Computed values

Within PBEsol, breithauptite (nickel antimonide) (P63/mmc) is found to have a DOS near EF (about ±0.4 eV) of 0.524 states/eV per atom.